At the rVV10 level, PdSeS (P21/c) (+0.5% uniaxial strain along [001]) shows a longest distance from S to its first shell of neighbours of 2.415 Å and a mean transverse strain of -0.082 %.

At the PBE+D3(BJ) level, Hf3ZrS8 (C2/m) (-0.8% uniaxial strain along [001]) shows a longest distance from S to its first shell of neighbours of 2.553 Å and a mean transverse strain of 0.137 %.

At the r2SCAN+rVV10 level, Ge₄STe₃ (Pm) ((010) biaxial strain, ε = +4.5%) shows a longest distance from S to its first shell of neighbours of 2.525 Å and a strain normal to the (010) plane of -1.815 %.

At the DFT-PBEsol level, CsTlP₂S₆ (Imm2) ((100) biaxial strain, ε = +2.4%) shows a longest distance from S to its first shell of neighbours of 2.152 Å and a strain normal to the (100) plane of -0.516 %.

According to DFT-PBEsol, copper zinc silicon sulfide (Cu₂ZnSiS₄) (Pmn2₁) has a longest distance from S to its first shell of neighbours of 2.351 Å.

According to DFT-r2SCAN, Cs₄Ge₃S₃ (Fmm2) has a longest distance from S to its first shell of neighbours of 2.517 Å.

At the PBE+D3(BJ) level, WMo₃S₈ (Pmm2) shows a longest distance from S to its first shell of neighbours of 2.406 Å.

According to DFT-PBEsol, LiFeS₂O₈ (C2/m) ((100) biaxial strain, ε = +0.75%) has a longest distance from S to its first shell of neighbours of 1.507 Å and a strain normal to the (100) plane of -0.133 %.

At the DFT-PBEsol level, Mn2SnS4 (Cmmm) (-1.2% biaxial strain in the (001) plane) shows a longest distance from S to its first shell of neighbours of 2.557 Å and a strain normal to the (001) plane of 0.652 %.

According to DFT-PBEsol, β-K₂Hg₃Ge₂S₈ (+3% [100] uniaxial strain) has a longest distance from S to its first shell of neighbours of 2.433 Å and a mean transverse strain of -1.110 %.

According to DFT-r2SCAN, Ag2MgHgAs2S6 (P1) (+0.75% uniaxial strain along [100]) has a longest distance from S to its first shell of neighbours of 2.890 Å and a mean transverse strain of -0.240 %.

At the PBE+D3(BJ) level, W₃S₅Se (Cm) ((001) biaxial strain, ε = +3%) shows a longest distance from S to its first shell of neighbours of 2.434 Å and a strain normal to the (001) plane of -1.529 %.

According to DFT-PBEsol, BeS₂ (Cccm) ((001) biaxial strain, ε = +3%) has a longest distance from S to its first shell of neighbours of 2.124 Å and a strain normal to the (001) plane of -2.330 %.

According to DFT-PBE, NaCrTeS₄ (P2/m) (-1.5% [010] uniaxial strain) has a longest distance from S to its first shell of neighbours of 2.966 Å and a mean transverse strain of 0.342 %.

According to DFT-PBE, copper disulfide (CuS₂) (Pnnm) (+0.5% [100] uniaxial strain) has a longest distance from S to its first shell of neighbours of 2.035 Å and a mean transverse strain of -0.188 %.

According to PBE+D3(BJ), Mo2S3Te (Imm2) has a longest distance from S to its first shell of neighbours of 2.418 Å.